Calculated properties

Formula  Space group  Method  Remark  Alloy formation enthalpy from the P63/mmc parent compounds ZrMn₂ and HfMn₂ [meV/atom]
HfZrMn₄  No. 186  PBE  doubtful: it includes the strain energy of another functional's geometry  0.622